DFT results

compound, symmetry, case, method, remark, result
(11-20)-oriented In5LaCaSrAs6 surface, "P3m1, trigonal", -, DFT (r2SCAN), "on (11−20), with the saddle 0.28 eV below the gas", barrier to splitting gaseous NH3 in r2SCAN 0.00 eV
(10-12)-oriented Sc2CSe surface, "P6_3/mmc, hexagonal", -, DFT (r2SCAN), "on (10−12), with the saddle 0.76 eV below the gas", barrier to splitting gaseous NH3 in r2SCAN 0.00 eV
TiSn3, P42/mnm, (111) surface, DFT (r2SCAN), "on (111), with the saddle 0.26 eV below the gas", barrier to splitting gaseous NH3 in r2SCAN 0.00 eV
(0001)-oriented Cu2Ni2Mn2MgSc2Sb5 surface, "R3m, rhombohedral", -, DFT (r2SCAN), "on the Mg side of (0001), N next to Mg, H to Cu", barrier to splitting gaseous NH3 in r2SCAN 0.12 eV; barrier to splitting adsorbed NH3 in r2SCAN 1.04 eV; transition-state energy for splitting NH3 in r2SCAN 0.12 eV
(01-111)-oriented Sc6As5Se surface, "R3m, rhombohedral", -, DFT (r2SCAN), "on the first side of (0 1 −1 11), with the saddle 0.64 eV below the gas", barrier to splitting gaseous NH3 in r2SCAN 0.00 eV
LiGa4Al12As16, I-43m, (110) surface, DFT (r2SCAN), "on the AlAs side of (110), with the saddle 0.36 eV below the gas", barrier to splitting gaseous NH3 in r2SCAN 0.00 eV
BaCdO, P4/nmm, (110) surface, DFT (r2SCAN), "on (110), with the saddle 0.15 eV below the gas", barrier to splitting gaseous NH3 in r2SCAN 0.00 eV
scandium nickel arsenide ScNiAs, "Pnma, orthorhombic", (210) face, DFT (r2SCAN), "on (210), with the saddle 0.03 eV below the gas", barrier to splitting gaseous NH3 in r2SCAN 0.00 eV
(211)-oriented cubic antiperovskite PbSr3O surface, -, -, "the study of a molecule's splitting in DFT (r2SCAN, on a path from the gas that only a learned potential relaxed)", on (211), barrier to splitting gaseous NH3 in r2SCAN 0.00 eV